* the gas-phase ligand exchange Al(CH3)2Cl + TiCl4 → Al(CH3)Cl2 + Ti(CH3)Cl3: PBE0-D3(BJ)//ωB97X-D3(BJ) (remark: not checked against measurements) reaction enthalpy at 298 K 1.3 kJ/mol
* the gas-phase ligand exchange Mo(CH3)3Cl2 + Al(CH3)3 → Mo(CH3)4Cl + Al(CH3)2Cl: r2SCAN-D4//ωB97X-D3(BJ) (remark: not checked against measurements) reaction enthalpy at 298 K -25.0 kJ/mol